DFT results

diffusion of Mn along the fcc Rh Σ5 (310)[001] symmetric tilt GB; DFT (r2SCAN) (remark: this method missed its lab check); segregation energy relative to the most stable site in bulk Rh (negative = favourable) -0.15 eV